Relaxed structures from a DFT study of Pt on Si's site next to interstitial F in Si (Fd-3m)

They can include metastable forms and reference structures, such as a clean host or a free molecule. Learned potentials proposed many of the starting structures, and made any amorphous part.

A periodic cell (FPtSi215, charge -1), relaxed in HSE06:
217
Lattice="16.3327 0 0 0 0 16.3327 0 -16.3327 0" pbc="T T T"
Si 0.664 -4.773 0.641
Si 14.219 -2.035 0.609
Si 0.692 -15.667 0.691
Si 6.124 -15.664 0.693
Si 11.571 -15.651 0.685
Si 3.408 -12.966 0.7
Si 8.846 -12.936 0.684
Si 14.296 -12.934 0.686
Si 0.683 -10.217 0.683
Si 6.124 -10.212 0.659
Si 11.567 -10.21 0.683
Si 3.399 -7.48 0.66
Si 8.84 -7.475 0.681
Si 14.286 -7.493 0.676
Si 11.553 -4.762 0.674
Si 6.124 -4.746 0.691
Si 3.4 -2.045 0.679
Si 8.843 -2.037 0.689
Si 15.53 -3.444 1.92
Si 10.211 -14.295 2.047
Si 15.654 -14.305 2.044
Si 2.041 -11.59 2.041
Si 7.479 -11.564 2.026
Si 12.931 -11.573 2.043
Si 4.754 -8.865 2.008
Si 15.648 -8.857 2.038
Si 10.196 -8.849 2.037
Si 2.024 -6.135 2.013
Si 7.48 -6.117 2.049
Si 12.906 -6.14 2.03
Si 4.754 -14.338 2.08
Si 4.763 -3.384 2.061
Si 10.198 -3.404 2.05
Si 2.038 -0.712 2.064
Si 7.482 -0.685 2.065
Si 12.915 -0.685 2.055
Si 0.521 -2.094 3.244
Si 14.301 -15.667 3.415
Si 8.845 -15.641 3.418
Si 0.686 -12.953 3.409
Si 6.119 -12.916 3.388
Si 11.576 -12.935 3.407
Si 3.397 -10.211 3.388
Si 8.846 -10.217 3.398
Si 14.293 -10.217 3.406
Si 0.671 -7.488 3.393
Si 6.123 -7.528 3.363
Si 11.555 -7.494 3.401
Si 3.408 -4.803 3.371
Si 8.839 -4.756 3.425
Si 14.251 -4.773 3.387
Si 11.532 -2.034 3.431
Si 3.42 -15.718 3.484
Si 6.126 -2.033 3.452
Si 1.808 -3.547 4.53
Si 7.548 -14.191 4.744
Si 4.758 -6.195 4.714
Si 15.623 -6.134 4.746
Si 2.057 -14.303 4.78
Si 12.929 -14.308 4.767
Si 4.762 -11.557 4.755
Si 15.651 -11.59 4.763
Si 10.238 -11.546 4.76
Si 2.028 -8.859 4.751
Si 7.489 -8.854 4.756
Si 12.931 -8.846 4.758
Si 10.206 -6.127 4.77
Si 7.476 -3.406 4.804
Si 12.912 -3.4 4.767
Si 10.149 -0.686 4.822
Si 15.674 -0.712 4.761
Si 4.901 -0.616 4.884
F 2.493 -2.234 5.215
Si 0.761 -15.718 6.143
Si 11.559 -15.658 6.136
Si 6.228 -15.499 6.131
Si 14.31 -12.966 6.131
Si 3.401 -12.905 6.124
Si 8.891 -12.88 6.133
Si 0.665 -10.211 6.119
Si 6.128 -10.206 6.121
Si 11.598 -10.21 6.128
Si 3.392 -7.512 6.114
Si 8.863 -7.51 6.125
Si 14.27 -7.48 6.122
Si 6.149 -4.89 6.059
Si 0.648 -4.802 6.131
Si 11.543 -4.745 6.136
Si 14.289 -2.045 6.123
Si 8.741 -2.011 6.237
Si 4.146 -1.641 6.869
Si 4.677 -3.758 7.4
Si 10.218 -14.275 7.493
Si 15.69 -14.338 7.477
Si 4.769 -14.232 7.492
Si 2.032 -11.557 7.485
Si 12.944 -11.592 7.484
Si 7.5 -11.547 7.492
Si 4.762 -8.855 7.485
Si 10.232 -8.854 7.486
Si 15.617 -8.865 7.477
Si 1.992 -6.195 7.48
Si 7.508 -6.158 7.487
Si 12.924 -6.102 7.487
Si 10.167 -3.396 7.51
Si 15.671 -3.384 7.486
Si 12.927 -0.687 7.491
Si 2.161 -0.616 7.623
Si 7.372 -0.563 7.62
Pt 5.894 -2.061 8.617
Si 14.303 -15.664 8.847
Si 0.665 -12.916 8.842
Si 14.269 -10.212 8.847
Si 0.64 -7.528 8.846
Si 6.124 -7.498 8.847
Si 11.564 -7.467 8.848
Si 14.301 -4.746 8.847
Si 0.729 -2.033 8.849
Si 8.859 -15.611 8.876
Si 6.138 -12.896 8.861
Si 11.58 -12.93 8.854
Si 3.399 -10.206 8.851
Si 8.862 -10.196 8.856
Si 3.336 -4.89 8.872
Si 8.796 -4.745 8.874
Si 11.553 -2.037 8.852
Si 3.408 -15.498 8.95
Si 7.344 -3.304 10.066
Si 4.897 -0.563 10.094
Si 12.937 -14.301 10.209
Si 7.51 -14.242 10.232
Si 10.225 -11.557 10.214
Si 15.636 -11.564 10.202
Si 4.769 -11.547 10.223
Si 2.033 -8.854 10.212
Si 7.493 -8.841 10.216
Si 12.926 -8.831 10.203
Si 4.764 -6.158 10.231
Si 10.189 -6.109 10.2
Si 15.659 -6.117 10.203
Si 2.081 -3.406 10.199
Si 12.927 -3.393 10.207
Si 10.191 -0.68 10.222
Si 15.675 -0.685 10.205
Si 2.021 -14.191 10.27
Si 6.151 -4.744 11.518
Si 8.78 -2.076 11.503
Si 3.514 -2.011 11.464
Si 11.569 -15.657 11.571
Si 0.695 -15.641 11.568
Si 6.153 -15.612 11.582
Si 3.411 -12.88 11.614
Si 8.867 -12.9 11.59
Si 14.294 -12.936 11.569
Si 0.675 -10.216 11.569
Si 6.133 -10.196 11.585
Si 11.579 -10.196 11.573
Si 3.403 -7.51 11.585
Si 8.851 -7.477 11.574
Si 14.291 -7.475 11.563
Si 0.702 -4.756 11.562
Si 11.556 -4.756 11.561
Si 14.299 -2.037 11.566
Si 4.771 -14.275 12.94
Si 10.214 -14.291 12.937
Si 15.657 -14.295 12.933
Si 7.491 -11.557 12.948
Si 12.934 -11.571 12.93
Si 10.209 -8.842 12.932
Si 15.647 -8.849 12.919
Si 2.047 -6.127 12.928
Si 7.477 -6.109 12.912
Si 12.921 -6.119 12.918
Si 4.787 -3.396 12.889
Si 10.166 -3.389 12.888
Si 15.66 -3.404 12.921
Si 2.099 -0.686 12.871
Si 7.499 -0.68 12.914
Si 12.933 -0.68 12.931
Si 2.038 -11.546 12.961
Si 4.763 -8.854 12.955
Si 3.414 -15.657 14.282
Si 8.848 -15.657 14.292
Si 14.295 -15.651 14.293
Si 0.684 -12.935 14.299
Si 6.132 -12.93 14.303
Si 11.573 -12.93 14.296
Si 3.405 -10.21 14.321
Si 8.85 -10.196 14.302
Si 14.293 -10.21 14.29
Si 0.678 -7.494 14.277
Si 6.125 -7.467 14.287
Si 11.568 -7.48 14.29
Si 8.839 -4.756 14.279
Si 14.284 -4.762 14.276
Si 3.413 -4.745 14.266
Si 0.709 -2.034 14.254
Si 6.129 -2.037 14.276
Si 11.53 -2.042 14.253
Si 12.925 -8.85 15.648
Si 7.48 -8.832 15.649
Si 4.764 -6.102 15.647
Si 10.196 -6.119 15.644
Si 15.64 -6.14 15.628
Si 2.044 -3.4 15.635
Si 7.484 -3.393 15.65
Si 12.879 -3.407 15.602
Si 15.665 -0.685 15.638
Si 2.044 -14.308 15.652
Si 7.486 -14.301 15.66
Si 12.935 -14.292 15.657
Si 4.762 -11.592 15.667
Si 10.207 -11.571 15.656
Si 15.653 -11.573 15.654
Si 2.036 -8.846 15.654
Si 4.769 -0.687 15.65
Si 10.208 -0.68 15.655

A periodic cell (FPtSi215, charge +1), relaxed in HSE06:
217
Lattice="16.3327 0 0 0 0 16.3327 0 -16.3327 0" pbc="T T T"
Si 6.143 -15.698 0.644
Si 8.802 -2.023 0.644
Si 0.679 -15.654 0.671
Si 11.562 -15.656 0.676
Si 3.408 -12.94 0.675
Si 8.844 -12.937 0.676
Si 14.288 -12.936 0.679
Si 0.671 -10.225 0.686
Si 6.123 -10.215 0.682
Si 11.563 -10.212 0.679
Si 3.371 -7.527 0.712
Si 8.846 -7.487 0.671
Si 14.274 -7.496 0.686
Si 0.64 -4.795 0.712
Si 11.559 -4.758 0.675
Si 14.284 -2.044 0.682
Si 6.084 -4.842 0.758
Si 3.325 -2.083 0.758
Si 4.769 -14.318 2.013
Si 10.206 -14.294 2.038
Si 15.653 -14.293 2.038
Si 2.042 -11.582 2.041
Si 7.486 -11.575 2.038
Si 12.929 -11.571 2.037
Si 15.644 -8.855 2.043
Si 10.206 -8.847 2.038
Si 12.917 -6.125 2.041
Si 10.181 -3.398 2.013
Si 7.483 -0.683 2.049
Si 12.924 -0.681 2.038
Si 4.759 -8.869 2.055
Si 7.505 -6.169 2.086
Si 2.023 -6.144 2.06
Si 4.736 -3.431 2.106
Si 15.63 -3.407 2.055
Si 1.997 -0.661 2.086
Si 3.412 -15.654 3.404
Si 8.848 -15.652 3.403
Si 14.292 -15.655 3.397
Si 0.68 -12.937 3.403
Si 6.125 -12.947 3.388
Si 11.569 -12.93 3.396
Si 3.397 -10.225 3.412
Si 8.844 -10.208 3.397
Si 14.286 -10.213 3.404
Si 0.666 -7.501 3.417
Si 6.111 -7.506 3.423
Si 11.563 -7.486 3.403
Si 3.371 -4.795 3.443
Si 8.846 -4.755 3.404
Si 14.274 -4.77 3.412
Si 0.66 -2.056 3.423
Si 6.123 -2.043 3.411
Si 11.553 -2.041 3.388
Si 2.045 -14.293 4.763
Si 7.486 -14.291 4.76
Si 12.936 -14.288 4.754
Si 4.765 -11.584 4.762
Si 10.212 -11.564 4.754
Si 15.653 -11.571 4.762
Si 2.04 -8.855 4.772
Si 7.488 -8.852 4.769
Si 12.928 -8.846 4.762
Si 4.759 -6.139 4.786
Si 10.206 -6.122 4.763
Si 15.644 -6.127 4.772
Si 2.028 -3.407 4.786
Si 7.483 -3.404 4.77
Si 12.915 -3.401 4.762
Si 4.762 -0.684 4.77
Si 10.208 -0.68 4.76
Si 15.647 -0.678 4.769
Si 0.686 -15.655 6.124
Si 6.126 -15.65 6.123
Si 11.578 -15.65 6.111
Si 3.404 -12.936 6.128
Si 8.85 -12.921 6.111
Si 14.294 -12.93 6.121
Si 0.679 -10.213 6.13
Si 6.121 -10.204 6.121
Si 11.569 -10.205 6.121
Si 3.397 -7.496 6.141
Si 8.844 -7.481 6.124
Si 14.286 -7.488 6.13
Si 0.671 -4.77 6.142
Si 6.123 -4.766 6.131
Si 11.563 -4.762 6.128
Si 3.401 -2.044 6.131
Si 8.849 -2.04 6.123
Si 14.295 -2.045 6.121
Si 4.767 -14.293 7.488
Si 10.222 -14.277 7.463
Si 15.662 -14.288 7.48
Si 2.046 -11.571 7.487
Si 7.494 -11.551 7.468
Si 12.936 -11.563 7.479
Si 4.765 -8.845 7.5
Si 10.212 -8.837 7.48
Si 15.653 -8.846 7.487
Si 2.042 -6.125 7.499
Si 7.486 -6.122 7.492
Si 12.929 -6.121 7.487
Si 4.766 -3.401 7.49
Si 10.206 -3.399 7.488
Si 15.654 -3.401 7.5
Si 2.045 -0.681 7.492
Si 7.492 -0.675 7.481
Si 12.948 -0.673 7.468
Si 8.864 -15.635 8.818
Si 14.304 -15.65 8.838
Si 0.687 -12.93 8.847
Si 6.128 -12.901 8.817
Si 11.577 -12.922 8.838
Si 8.85 -10.195 8.838
Si 14.294 -10.205 8.847
Si 11.569 -7.48 8.847
Si 6.131 -2.036 8.843
Si 11.599 -2.038 8.817
Si 3.407 -15.656 8.854
Si 3.404 -10.212 8.852
Si 0.68 -7.486 8.853
Si 6.125 -7.472 8.863
Si 3.408 -4.758 8.857
Si 8.844 -4.76 8.854
Si 14.288 -4.762 8.852
Si 0.695 -2.041 8.863
Si 7.519 -14.234 10.15
Si 2.045 -14.294 10.21
Si 12.952 -14.277 10.194
Si 4.767 -11.572 10.21
Si 15.662 -11.564 10.204
Si 10.222 -11.547 10.194
Si 2.045 -8.847 10.209
Si 7.486 -8.844 10.208
Si 12.936 -8.837 10.204
Si 4.769 -6.096 10.234
Si 10.206 -6.121 10.21
Si 15.653 -6.122 10.209
Si 2.07 -3.398 10.234
Si 7.492 -3.382 10.211
Si 12.927 -3.399 10.21
Si 4.785 -0.674 10.211
Si 15.655 -0.68 10.208
Si 10.266 -0.648 10.15
Si 6.151 -15.572 11.489
Si 8.927 -2.016 11.489
Si 0.68 -15.652 11.568
Si 11.598 -15.635 11.551
Si 3.407 -12.937 11.572
Si 8.864 -12.901 11.551
Si 14.304 -12.921 11.566
Si 0.686 -10.208 11.572
Si 6.126 -10.207 11.567
Si 11.578 -10.195 11.566
Si 3.412 -7.487 11.57
Si 8.848 -7.487 11.568
Si 14.292 -7.481 11.572
Si 0.679 -4.755 11.57
Si 11.562 -4.76 11.572
Si 6.143 -4.727 11.614
Si 3.439 -2.023 11.614
Si 14.292 -2.04 11.567
Si 7.683 -0.483 12.733
Si 4.785 -14.295 12.923
Si 15.655 -14.291 12.929
Si 10.266 -14.234 12.897
Si 2.045 -11.575 12.93
Si 7.492 -11.564 12.924
Si 12.948 -11.551 12.922
Si 4.762 -8.854 12.933
Si 15.647 -8.852 12.927
Si 10.208 -8.844 12.929
Si 1.997 -6.169 12.91
Si 7.483 -6.133 12.932
Si 12.924 -6.122 12.93
Si 10.204 -3.382 12.923
Si 15.646 -3.404 12.933
Si 2.034 -0.683 12.932
Si 12.935 -0.675 12.924
Si 4.708 -3.458 13.002
F 6.745 -1.421 13.67
Si 3.439 -15.698 14.273
Si 14.292 -15.65 14.289
Si 8.927 -15.572 14.265
Si 0.695 -12.947 14.29
Si 6.131 -12.926 14.285
Si 11.599 -12.901 14.288
Si 3.401 -10.215 14.293
Si 8.849 -10.207 14.289
Si 14.295 -10.204 14.295
Si 0.66 -7.506 14.305
Si 6.123 -7.495 14.293
Si 11.553 -7.472 14.29
Si 3.325 -4.842 14.332
Si 14.284 -4.766 14.293
Si 8.802 -4.727 14.273
Si 0.672 -2.043 14.293
Si 11.573 -2.036 14.285
Pt 5.11 -3.057 15.306
Si 2.07 -14.318 15.647
Si 7.492 -14.295 15.631
Si 12.927 -14.293 15.649
Si 4.766 -11.574 15.65
Si 10.206 -11.572 15.649
Si 10.182 -6.096 15.647
Si 12.925 -3.401 15.65
Si 10.204 -0.674 15.631
Si 15.654 -11.584 15.65
Si 2.028 -8.869 15.656
Si 7.483 -8.854 15.654
Si 12.915 -8.845 15.65
Si 4.736 -6.19 15.68
Si 15.63 -6.139 15.656
Si 7.414 -3.458 15.707
Si 1.977 -3.431 15.68
Si 4.708 -0.753 15.708
Si 15.646 -0.684 15.654

A periodic cell (FPtSi215, net moment 1 μB), relaxed in HSE06:
217
Lattice="16.3327 0 0 0 0 16.3327 0 -16.3327 0" pbc="T T T"
Si 8.797 -2.02 0.638
Si 0.681 -15.653 0.677
Si 6.131 -15.661 0.681
Si 11.563 -15.655 0.677
Si 3.405 -12.938 0.679
Si 8.844 -12.934 0.678
Si 14.284 -12.935 0.682
Si 0.665 -10.226 0.687
Si 6.122 -10.213 0.682
Si 11.561 -10.205 0.68
Si 3.37 -7.533 0.706
Si 8.836 -7.476 0.671
Si 14.276 -7.489 0.685
Si 0.662 -4.784 0.7
Si 6.053 -4.813 0.728
Si 11.554 -4.756 0.672
Si 14.289 -2.044 0.681
Si 3.347 -2.055 0.759
Si 4.769 -14.294 2.037
Si 10.204 -14.295 2.04
Si 15.651 -14.293 2.038
Si 2.038 -11.58 2.043
Si 7.484 -11.573 2.041
Si 12.924 -11.568 2.038
Si 15.641 -8.853 2.043
Si 10.2 -8.838 2.035
Si 12.914 -6.122 2.038
Si 10.177 -3.391 2.009
Si 7.478 -0.679 2.049
Si 12.926 -0.682 2.038
Si 4.755 -8.87 2.055
Si 2.029 -6.142 2.058
Si 7.478 -6.143 2.06
Si 4.721 -3.423 2.103
Si 15.639 -3.408 2.051
Si 1.989 -0.675 2.086
Si 3.403 -15.656 3.4
Si 8.845 -15.655 3.405
Si 14.291 -15.655 3.399
Si 0.679 -12.938 3.405
Si 6.121 -12.932 3.405
Si 11.566 -12.93 3.397
Si 3.395 -10.225 3.414
Si 8.842 -10.203 3.396
Si 14.284 -10.212 3.404
Si 0.666 -7.497 3.414
Si 6.108 -7.496 3.413
Si 11.56 -7.484 3.4
Si 3.37 -4.789 3.449
Si 8.836 -4.754 3.393
Si 14.276 -4.768 3.405
Si 0.651 -2.051 3.432
Si 6.118 -2.046 3.409
Si 11.552 -2.042 3.386
Si 2.044 -14.296 4.765
Si 7.484 -14.291 4.763
Si 12.934 -14.288 4.755
Si 4.762 -11.578 4.772
Si 10.207 -11.562 4.754
Si 15.652 -11.571 4.763
Si 2.037 -8.854 4.771
Si 7.482 -8.847 4.763
Si 12.925 -8.845 4.761
Si 4.755 -6.139 4.786
Si 10.2 -6.119 4.755
Si 15.641 -6.127 4.769
Si 2.02 -3.407 4.789
Si 7.481 -3.403 4.767
Si 12.916 -3.401 4.758
Si 4.759 -0.683 4.767
Si 10.209 -0.68 4.762
Si 15.639 -0.68 4.777
Si 0.684 -15.657 6.127
Si 6.123 -15.653 6.124
Si 11.578 -15.651 6.115
Si 3.402 -12.939 6.132
Si 8.848 -12.922 6.113
Si 14.294 -12.932 6.124
Si 0.678 -10.214 6.13
Si 6.119 -10.202 6.119
Si 11.567 -10.205 6.122
Si 3.395 -7.497 6.141
Si 8.842 -7.479 6.119
Si 14.284 -7.488 6.129
Si 0.665 -4.77 6.142
Si 6.122 -4.766 6.13
Si 11.561 -4.763 6.121
Si 3.399 -2.045 6.13
Si 8.848 -2.042 6.123
Si 14.289 -2.047 6.123
Si 4.765 -14.298 7.492
Si 10.22 -14.278 7.465
Si 15.661 -14.29 7.484
Si 2.043 -11.574 7.49
Si 7.49 -11.552 7.468
Si 12.934 -11.564 7.48
Si 4.762 -8.855 7.495
Si 10.207 -8.837 7.478
Si 15.652 -8.847 7.488
Si 2.038 -6.126 7.497
Si 7.484 -6.125 7.489
Si 12.925 -6.122 7.484
Si 4.763 -3.403 7.49
Si 10.208 -3.402 7.486
Si 15.648 -3.402 7.5
Si 2.044 -0.684 7.494
Si 7.489 -0.678 7.481
Si 12.949 -0.674 7.472
Si 14.307 -15.654 8.844
Si 8.861 -15.637 8.819
Si 6.126 -12.904 8.82
Si 11.577 -12.925 8.841
Si 8.848 -10.197 8.838
Si 14.294 -10.207 8.848
Si 6.122 -7.488 8.848
Si 11.566 -7.481 8.846
Si 8.844 -4.762 8.85
Si 6.13 -2.039 8.844
Si 11.601 -2.041 8.816
Si 3.409 -15.663 8.859
Si 0.687 -12.935 8.852
Si 3.402 -10.215 8.855
Si 0.679 -7.489 8.854
Si 3.405 -4.763 8.855
Si 14.285 -4.765 8.851
Si 0.693 -2.048 8.862
Si 10.269 -0.651 10.145
Si 2.047 -14.299 10.215
Si 12.953 -14.28 10.196
Si 7.514 -14.24 10.156
Si 4.765 -11.576 10.214
Si 15.661 -11.567 10.206
Si 10.22 -11.549 10.194
Si 2.044 -8.848 10.213
Si 7.484 -8.847 10.207
Si 12.934 -8.839 10.204
Si 4.769 -6.12 10.211
Si 10.204 -6.124 10.211
Si 15.651 -6.122 10.209
Si 2.071 -3.397 10.235
Si 7.489 -3.393 10.209
Si 12.93 -3.401 10.211
Si 4.781 -0.686 10.22
Si 15.663 -0.683 10.213
Si 6.147 -15.581 11.498
Si 8.932 -2.02 11.477
Si 0.696 -15.664 11.581
Si 11.596 -15.637 11.553
Si 3.409 -12.943 11.579
Si 8.862 -12.902 11.553
Si 14.307 -12.928 11.57
Si 0.684 -10.211 11.574
Si 6.123 -10.208 11.569
Si 11.578 -10.199 11.567
Si 3.403 -7.484 11.572
Si 8.846 -7.49 11.57
Si 14.291 -7.483 11.572
Si 0.681 -4.761 11.57
Si 6.132 -4.765 11.578
Si 11.564 -4.76 11.571
Si 3.454 -2.056 11.622
Si 14.297 -2.043 11.57
Si 7.708 -0.477 12.725
Si 4.78 -14.303 12.935
Si 15.663 -14.297 12.932
Si 10.268 -14.229 12.9
Si 2.043 -11.578 12.933
Si 7.489 -11.565 12.927
Si 12.948 -11.556 12.923
Si 4.759 -8.851 12.932
Si 15.64 -8.86 12.929
Si 10.209 -8.846 12.929
Si 1.99 -6.169 12.925
Si 7.479 -6.134 12.928
Si 12.926 -6.122 12.931
Si 10.205 -3.383 12.92
Si 15.654 -3.405 12.935
Si 2.062 -0.695 12.944
Si 12.937 -0.676 12.925
Si 4.744 -3.503 12.973
F 6.827 -1.437 13.68
Si 3.452 -15.703 14.305
Si 14.297 -15.654 14.292
Si 8.931 -15.562 14.269
Si 0.693 -12.945 14.297
Si 6.13 -12.928 14.288
Si 11.601 -12.9 14.29
Si 3.399 -10.214 14.294
Si 8.849 -10.207 14.291
Si 14.289 -10.207 14.296
Si 0.652 -7.515 14.3
Si 6.119 -7.493 14.295
Si 11.552 -7.471 14.291
Si 3.348 -4.843 14.306
Si 14.289 -4.765 14.293
Si 8.799 -4.724 14.268
Si 0.688 -2.049 14.298
Si 11.572 -2.035 14.284
Pt 5.167 -3 15.251
Si 2.07 -14.317 15.646
Si 7.489 -14.293 15.642
Si 12.93 -14.295 15.65
Si 10.178 -6.094 15.64
Si 12.926 -3.4 15.649
Si 10.205 -0.671 15.632
Si 4.763 -11.573 15.652
Si 10.208 -11.57 15.651
Si 15.647 -11.584 15.652
Si 2.02 -8.873 15.657
Si 7.481 -8.852 15.652
Si 12.916 -8.841 15.65
Si 4.721 -6.189 15.673
Si 15.639 -6.134 15.657
Si 2.021 -3.424 15.674
Si 7.409 -3.438 15.684
Si 15.654 -0.686 15.654
Si 4.741 -0.72 15.751

A periodic cell (FPtSi215, charge +1), relaxed in HSE06:
217
Lattice="16.3327 0 0 0 0 16.3327 0 -16.3327 0" pbc="T T T"
Si 0.664 -15.642 0.649
Si 6.124 -15.651 0.681
Si 11.552 -15.653 0.688
Si 3.401 -12.919 0.666
Si 8.84 -12.941 0.691
Si 14.278 -12.926 0.673
Si 0.677 -10.204 0.676
Si 6.122 -10.222 0.695
Si 11.563 -10.21 0.683
Si 3.403 -7.48 0.674
Si 8.845 -7.487 0.704
Si 14.292 -7.486 0.683
Si 0.688 -4.762 0.677
Si 6.125 -4.761 0.69
Si 11.57 -4.768 0.697
Si 3.408 -2.038 0.681
Si 8.843 -2.04 0.69
Si 14.293 -2.039 0.678
Si 4.753 -14.284 2.027
Si 15.645 -14.285 2.022
Si 2.04 -11.56 2.033
Si 12.921 -11.57 2.042
Si 4.766 -8.835 2.037
Si 15.65 -8.846 2.042
Si 2.045 -6.123 2.039
Si 15.64 -3.409 2.026
Si 2.004 -0.68 1.999
Si 7.48 -0.677 2.05
Si 12.927 -0.678 2.036
Si 10.192 -14.301 2.062
Si 7.478 -11.588 2.06
Si 10.203 -8.857 2.053
Si 7.489 -6.102 2.067
Si 12.928 -6.132 2.05
Si 4.77 -3.395 2.053
Si 10.207 -3.397 2.052
Si 3.331 -15.622 3.337
Si 8.835 -15.668 3.432
Si 14.288 -15.644 3.385
Si 6.108 -12.951 3.423
Si 0.659 -12.911 3.383
Si 11.561 -12.932 3.404
Si 3.401 -10.194 3.391
Si 8.84 -10.219 3.413
Si 14.277 -10.2 3.399
Si 0.682 -7.482 3.398
Si 6.127 -7.477 3.407
Si 11.557 -7.485 3.409
Si 3.403 -4.76 3.401
Si 14.293 -4.769 3.4
Si 8.843 -4.719 3.443
Si 0.648 -2.035 3.369
Si 6.118 -2.02 3.423
Si 11.58 -2.046 3.404
Si 2.008 -14.271 4.743
Si 1.977 -3.419 4.713
Si 4.643 -0.674 4.677
Si 15.637 -0.676 4.747
Si 7.457 -14.337 4.809
Si 12.944 -14.279 4.751
Si 4.753 -11.555 4.756
Si 10.192 -11.59 4.773
Si 15.645 -11.55 4.757
Si 12.914 -8.851 4.767
Si 2.047 -8.833 4.76
Si 7.484 -8.845 4.766
Si 4.774 -6.108 4.769
Si 10.202 -6.114 4.773
Si 15.645 -6.135 4.762
Si 12.938 -3.407 4.763
Si 7.503 -3.312 4.839
Si 10.237 -0.674 4.78
Si 3.288 -2.021 6.043
Si 0.648 -15.632 6.104
Si 5.868 -15.608 6.078
Si 11.607 -15.645 6.117
Si 8.835 -12.96 6.141
Si 3.332 -12.865 6.094
Si 14.288 -12.913 6.117
Si 0.664 -10.176 6.115
Si 6.124 -10.209 6.123
Si 11.552 -10.216 6.125
Si 3.414 -7.475 6.125
Si 8.841 -7.478 6.128
Si 14.283 -7.492 6.122
Si 0.669 -4.773 6.121
Si 11.592 -4.779 6.125
Si 6.14 -4.728 6.126
Si 14.297 -2.044 6.119
Si 8.937 -1.986 6.247
Pt 7.447 -0.485 7.293
Si 4.659 -3.375 7.366
Si 10.238 -14.307 7.48
Si 15.637 -14.274 7.481
Si 4.644 -14.206 7.479
Si 7.48 -11.578 7.482
Si 12.927 -11.563 7.483
Si 2.004 -11.527 7.485
Si 4.767 -8.846 7.484
Si 10.2 -8.85 7.488
Si 15.647 -8.832 7.487
Si 2.053 -6.115 7.482
Si 7.482 -6.117 7.499
Si 12.94 -6.137 7.494
Si 10.275 -3.419 7.522
Si 15.649 -3.408 7.483
Si 1.989 -0.662 7.467
Si 12.951 -0.681 7.486
Si 5.768 -1.573 8.377
Si 8.94 -15.774 8.793
Si 3.289 -15.571 8.826
Si 14.297 -15.647 8.849
Si 6.119 -12.951 8.825
Si 0.648 -12.896 8.839
Si 3.408 -10.209 8.843
Si 8.844 -10.218 8.845
Si 14.293 -10.205 8.844
Si 0.695 -7.484 8.845
Si 6.132 -7.492 8.849
Si 11.598 -7.523 8.847
Si 8.951 -4.854 8.848
Si 3.405 -4.733 8.846
Si 0.664 -2.038 8.843
Si 11.58 -12.931 8.851
Si 14.308 -4.781 8.85
Si 11.636 -2.065 8.87
F 6.859 -2.603 9.405
Si 7.504 -14.367 10.117
Si 12.938 -14.291 10.212
Si 1.978 -14.241 10.224
Si 4.771 -11.581 10.2
Si 10.207 -11.58 10.202
Si 15.64 -11.553 10.214
Si 7.49 -8.857 10.211
Si 12.942 -8.867 10.218
Si 2.054 -8.846 10.206
Si 10.27 -6.19 10.242
Si 4.777 -6.116 10.193
Si 15.666 -6.136 10.212
Si 2.027 -3.396 10.201
Si 12.971 -3.427 10.232
Si 10.277 -0.717 10.225
Si 15.649 -0.678 10.213
Si 4.66 -0.562 10.179
Si 7.772 -3.644 10.449
Si 6.14 -15.654 11.533
Si 8.843 -12.971 11.524
Si 3.405 -2.041 11.537
Si 11.593 -15.652 11.585
Si 0.669 -15.649 11.578
Si 3.403 -12.929 11.565
Si 14.293 -12.928 11.574
Si 0.688 -10.204 11.567
Si 6.125 -10.218 11.566
Si 11.57 -10.224 11.573
Si 3.412 -7.476 11.563
Si 8.859 -7.516 11.584
Si 14.302 -7.497 11.572
Si 0.684 -4.767 11.572
Si 6.134 -4.824 11.629
Si 11.6 -4.783 11.587
Si 14.308 -2.045 11.586
Si 8.951 -2.043 11.659
Si 4.774 -14.297 12.912
Si 10.202 -14.3 12.919
Si 15.645 -14.29 12.94
Si 2.046 -11.567 12.928
Si 7.489 -11.595 12.907
Si 12.928 -11.578 12.937
Si 10.217 -8.87 12.946
Si 15.66 -8.852 12.934
Si 4.77 -8.846 12.924
Si 2.049 -6.124 12.929
Si 12.95 -6.142 12.947
Si 4.777 -3.388 12.921
Si 15.666 -3.407 12.941
Si 2.053 -0.677 12.919
Si 7.482 -0.694 12.922
Si 12.941 -0.689 12.942
Si 7.513 -6.171 12.976
Si 10.27 -3.437 12.995
Si 3.414 -15.653 14.28
Si 8.841 -15.656 14.283
Si 14.283 -15.649 14.297
Si 0.682 -12.926 14.287
Si 6.127 -12.935 14.282
Si 11.557 -12.936 14.29
Si 3.403 -10.201 14.285
Si 8.845 -10.232 14.292
Si 14.292 -10.211 14.291
Si 0.686 -7.485 14.29
Si 6.127 -7.513 14.318
Si 11.574 -7.496 14.301
Si 3.412 -4.758 14.281
Si 8.859 -4.779 14.321
Si 14.302 -4.767 14.302
Si 0.695 -2.04 14.289
Si 6.132 -2.044 14.297
Si 11.598 -2.042 14.328
Si 2.047 -14.288 15.638
Si 7.484 -14.294 15.65
Si 4.766 -11.564 15.64
Si 15.647 -0.682 15.637
Si 12.914 -14.295 15.656
Si 10.203 -11.581 15.662
Si 15.651 -11.57 15.651
Si 7.492 -8.868 15.673
Si 12.934 -8.854 15.659
Si 2.043 -8.845 15.65
Si 4.77 -6.12 15.651
Si 10.217 -6.141 15.675
Si 15.66 -6.129 15.657
Si 2.054 -3.402 15.651
Si 7.49 -3.406 15.662
Si 12.942 -3.413 15.672
Si 4.767 -0.679 15.651
Si 10.2 -0.683 15.655
